[rev-vdW-DF2] the reaction SiI2N(C(CH3)(NCH3))(CH3)* → Me-amd* + SiI2* on Ni/Si-terminated NiSi(111), Me-amd: N,N'-dimethylacetamidinate (remark: this method missed its lab check; only an estimate, as no saddle converged): activation barrier from the adsorbed reactant = 0.46 eV
[optB88-vdW//rev-vdW-DF2] CNC(CH2)NC on Ni(111) (remark: the same calculation in rev-vdW-DF2 missed its lab check): formation energy (against CH4(g), NH3(g) and H2(g)) = 6.02 eV
[DFT-PBEsol] Hf0.5Zr0.5O2:(Ga,F) in the polar Pca2₁ phase, 6.25% cation-site Ga and 3.12% anion-site F, zero stress, one Hf15Zr15Ga2O62F2 SQS supercell, coherent switching path through the t-phase (remark: not checked against measurements; the tetragonal structure is distorted): switching barrier = 49.7 meV per formula unit, energy of the reversed state relative to the start, with the dopants left in place = 22.8 meV per formula unit, spontaneous polarization (half the charge switched along c) = 46.9 μC/cm²
[r2SCAN ΔSCF on r2SCAN+rVV10 geometries] pristine surface of amorphous HfO2, surface O atom (bonded to 2 Hf; 0.5 Å below the surface's top heavy atom; one of 2 alike) (remark: its lab check passed, but had no case like this; one small patch, and a learned potential made the glass): core-level O 1s binding energy (from the vacuum level, calibrated to one measured line) = 534.55 eV, core-level O 1s binding-energy shift (relative to the substrate's own line) = -1.05 eV, initial-state part of the O 1s shift (relative to the substrate's own line) = -1.06 eV, final-state (screening) part of the O 1s shift (relative to the substrate's own line) = 0.01 eV
[r2SCAN ΔSCF on r2SCAN+rVV10 geometries] H/Si(100)-(2×1) (1 ML, one H per dimer atom), surface Si atom (bonded to H and 2 Si, and to O of the adsorbate; 0.1 Å above the adsorbate-free surface's top heavy atom) beside reacted acetic acid (inserted into a surface Si-Si bond), surface concentration Γ = 0.85 nm⁻² (remark: other products may be lower): core-level Si 2p3/2 binding energy (from the vacuum level of the adsorbate-free surface, calibrated to one measured line) = 105.00 eV, core-level Si 2p3/2 binding-energy shift (relative to the substrate's own line) = 1.15 eV, initial-state part of the Si 2p3/2 shift (relative to the substrate's own line) = 0.52 eV, final-state (screening) part of the Si 2p3/2 shift (relative to the substrate's own line) = 0.63 eV
[optB88-vdW//r2SCAN+rVV10] Si3N4 (amorphous, 4.3 F and 4.3 NH per nm² of surface), reaction F* + MoCl5 → Cl* + MoFCl4, 1.16 nm² surface unit cell (remark: not checked against measurements; its edge-sharing tetrahedra may be unusually reactive; one patch of a glass that a learned potential made; the slab has a lower form): reaction energy (from the separated reactants to the adsorbed products) = -0.20 eV, reaction energy (from the separated reactants to the separated products) = 0.46 eV, desorption energy of the gaseous product = 0.66 eV
[RPBE//rev-vdW-DF2] surface reaction AlClF2_ads → AlClF_ads + F_ads on RhAl(110), Al/Rh termination (remark: this method puts whole depositions too far uphill): reaction energy (each species adsorbed separately) = 0.38 eV
[hybrid DFT (HSE06)] gallium mononitride, O(i), total magnetic moment 1 μB for q = +1 and 0 μB for q = 0 (remark: the same atoms are lower as another defect): mass-weighted displacement ΔQ between the charge states (+1/0) = 3.56 amu^½ Å, largest displacement of an atom between the charge states (+1/0) = 0.41 Å